Computed values

Q: What does RPBE give for the (110) surface of Zn2As2O7 (C2/m) (remark: relaxed again to a volume 9% larger than its try's)?
A: The H adsorption energy (RPBE) is 0.22 eV.

Q: What does r²SCAN+rVV10 give for Y2CuSb4 (P-4m2, #115)?
A: The elongation of the crystal's equilibrium form is 1, the flatness of the equilibrium crystal shape is 1.075, the dominant facet family's share of the equilibrium crystal shape (ECS) area is 25 %, the Wulff-shape surface energy Σγ_hkl A_hkl/ΣA_hkl is 0.97 J/m², the ΔEf (5 nm particle) is -0.617 eV atom⁻¹ and the equilibrium crystal shape (ECS) sphericity Ψ is 0.97.

Task: estimate the r2SCAN result for Mn2FeAl3 (1 1 3) (P4/mmm, #123) (remark: on (113), N next to Al and Mn, H to Al and Fe).
Answer: r2SCAN dissociative adsorption energy of NH3 (adjacent fragments) -1.80 eV

Q: What does HSE06 give for Sm3GaO6 (Cmc21) (remark: 4f moments left out)?
A: The net magnetic moment μ is 0.0 μB/atom.